First-principles data

| compound | space group | system | theory | computed band gap Eg [eV] |
|---|---|---|---|---|
| CaCuIn2 | Cmcm | (010) surface, 10.6 Å film | BLYP | 0.00 |
| PbBrI | Pnma | - | GW (G0W0@r2SCAN) | 3.54 |
| Cu2Ga2SeTe3 | Cm | - | HSE06 hybrid DFT | 0.59 |
| Br2 Cl4 K1 Rb1 Zr1 | I-4, No. 82 | - | RS-DDH | 6.00 |
| (0 1 0) Ag3 F2 S1 surface | Immm, No. 71 | 9.8-Å-thick slab | HSE06 hybrid DFT | 0.00 |
| Cs5AuAs2 (cesium gold arsenide) | R-3m, No. 166 | (11-20) surface plane, 9.2-Å-thick slab | HSE12 | 0.50 |
| (0 0 1) pyroxene-type FeGeO3 surface | - | 10.0-Å-thick slab | HSE12 | 2.42 |
| CaY2Ag6 intermetallic | P6/mmm, No. 191 | (10-10) surface plane, 21.0-Å-thick slab | r2SCAN meta-GGA | 0.00 |
| ZrCoNiSn intermetallic | F-43m, No. 216 | (1 1 0) surface plane, 8.8-Å-thick slab | HSE06 hybrid DFT | 0.00 |
| Ni2AgAl3 intermetallic | P4/mmm, No. 123 | (1 1 0) surface plane, 8.1-Å-thick slab | HSE06 hybrid DFT | 0.00 |
| Au2CuAg3In8 intermetallic | P1, No. 1 | - | HSE06 hybrid DFT | 0.00 |
| Br1 Cl3 Cs2 F2 Ge1 | Fmm2, No. 42 | - | HSE06 hybrid DFT | 4.25 |
| Li2Ga2SeTe3 | C2 | - | HSE06 hybrid DFT | 2.63 |
| Mg4Ga2N | I41/amd | (110) surface, 7.5 Å film | HSE06 hybrid DFT | 0.00 |
| Co1 S1 Te1 | P3m1, No. 156 | nanosheet, 1L | rMS-RPBEl | 0.00 |
| BaGa intermetallic | P63/mmc, No. 194 | (11-20) surface plane, 14.0-Å-thick slab | HSE06 hybrid DFT | 0.00 |